Simulation summary

Within HSE06 hybrid DFT, Li2Ca4SbAsO2 (space group P4/mmm) is found to have a theoretical bandgap energy of 1.1 eV.

Within r2SCAN meta-GGA, CuZn2GaSe4 (space group I-4) is found to have a theoretical bandgap energy of 0.9 eV.

Within HSE06 hybrid DFT, CsAl(CN2)2 (space group P4122) is found to have a theoretical bandgap energy of 5.2 eV.

Within HSE06 hybrid DFT, MgTeBr (space group P2/m) is found to have a theoretical bandgap energy of 1.1 eV.